When a neutral Mg-on-Ag antisite in Mg4La5Ag (P4/mmm) (40-atom cell) is calculated with vdW-DF2, the electronic DOS in a window of about ±0.4 eV centered on the Fermi energy is 1.089 states/eV per atom. When the (110) surface of Cu₅Mg₄Zn (#123) (8.7 Å film) is calculated with vdW-DF2, the electron work function is 3.49 eV.